DFT results

| compound | symmetry | system | theory | remark | surface formation energy [J/m2] |
|---|---|---|---|---|---|
| Sn2ZnSr(010) surface | #11 | 4.5-Å-thick slab | PET-MAD-S 1.6 (machine-learned potential) | - | 0.63 |
| rocksalt strontium polonide(001) surface | - | 6.8-Å-thick slab | r²SCAN+SOC | - | 0.29 |
| K2MnCl4Br2 | I4/mmm | (101) surface, 11.3 Å film | PET-OMat-S (machine-learned potential) | - | 0.04 |
| Sc6AsS5(010) surface | #12 | 5.5-Å-thick slab | HSE | doubtful: it includes the strain energy of another functional's geometry | 1.04 |
| AgSr2O2Br(11-20) surface | #166 | 4.0-Å-thick slab | HSE | - | 0.53 |
| AlZr4C2Sb(11-20) surface | #187 | 5.0-Å-thick slab | LDA | doubtful: it includes the strain energy of another functional's geometry | 2.13 |
| OsLaRb2O6(110) surface | #225 | 12.1-Å-thick slab | HSE | doubtful: it includes the strain energy of another functional's geometry | 0.71 |
| Rb2PtH6 | Fm-3m | (110) surface, 8.9 Å film | rVV10 | doubtful: it includes the strain energy of another functional's geometry | 0.29 |
| SnInAu4Sb2(100) surface | #139 | 5.6-Å-thick slab | MS-B86bl | doubtful: it includes the strain energy of another functional's geometry | 0.41 |
| VTaHfC2(11-20) surface | #160 | 7.8-Å-thick slab | r²SCAN+D3(BJ)-ATM | - | 3.47 |
| Ni4Co(100) surface | #87 | 8.2-Å-thick slab | r²SCAN | - | 2.74 |
| FrCuAs | C2/m | (010) surface, 8.3 Å film | HSE | doubtful: it includes the strain energy of another functional's geometry | 0.61 |
| Zr2Hf3C5(110) surface | #139 | 6.9-Å-thick slab | r²SCAN | - | 1.83 |
| IrFe8(110) surface | #139 | 12.1-Å-thick slab | PET-OMat-S (machine-learned potential) | - | 2.59 |
| TlHfS2Cl | P21/m | (010) surface, 12.8 Å film | MS1 | doubtful: it includes the strain energy of another functional's geometry | 0.32 |
| LaCaPTe(11-20) surface | #160 | 10.8-Å-thick slab | r²SCAN | - | 0.95 |